Computed values

According to transition-state theory on r2SCAN+rVV10, the reaction O-H* + Hf(OiPr)4 → O-Hf(OiPr)3* + iPrOH (Hf(OiPr)4 = tetraisopropoxohafnium) at a full inhibitor layer of bis(dimethylamino)dimethylsilane (bound by SiMe2(NMe2)2 + H* → SiC4H12N* + C2H7N; 2.1 per nm²) on OH-terminated amorphous SiO2 (4.1 OH nm⁻²) (10 Pa gas pressure, 1.45 nm² cell) (remark: not checked against measurements; one patch of a glass that a learned potential made; the separated products may be too high; the slab has a lower form; with estimated vibrations) has an Ea for desorption of the gaseous product (Arrhenius, 250 °C) of 0.54 eV, a log10 of the pre-exponential factor for product desorption in s⁻¹ at 250 °C of 17.6 and a base-10 logarithm of the product desorption rate constant in s⁻¹ at 250 °C of 12.4.